[r2SCAN] ordered PtGa1.5Al0.5 in Pn-3m: average volume per atom = 17 Å³ per atom
[r2SCAN] W3NbC4 in P6_3/mmc: average volume per atom = 11 Å³ per atom
[r2SCAN] MnTh3Si5 in Fdd2: average volume per atom = 21 Å³ per atom
[HSE06] GaBePSe in Pmn2_1: average volume per atom = 19 Å³ per atom